layered hexagonal Ga0.75Sc0.25N doped with 12.5 cat% In, held flat, stress-free, one quasi-random Ga30Sc12In6N48 cell
functional: r2SCAN+rVV10
remark: not checked against measurements
unit-cell parameter a: 3.463 angstrom
cell length c: 4.626 angstrom

zb-GaN:Zn,Si with Zn on 4.17% and Si on 4.17% of cation sites, stress-free, one quasi-random Ga44Zn2Si2N48 cell
functional: DFT-LDA
remark: not checked against measurements
unit-cell parameter a: 4.446 angstrom